DFT results

We ran r2SCAN+rVV10 on the etch step (*O)2Si(OH)2 + H2O(g) → (*O)Si(OH)3 + *OH (H2O breaking the Si-O back bond; once the site has reacted with 1 H2O) on α-quartz SiO2(10-10) with 7.6 vicinal silanols per nm² (1.31 nm² cell) (remark: not checked against measurements) and found that its reactant adsorption energy (negative if bound) is -0.68 eV, its relative energy of the product (separated reactants = 0) is -0.05 eV and its reaction energy E<sub>rxn</sub> of product formation at the best site located, referenced to infinitely separated reactants is -0.37 eV.